{"formula": "hexagonal SmCo₂Zn", "sg": "P6₃/mmc, No. 194", "xc": "DFT-PBE", "formation energy [eV/atom]": -0.2}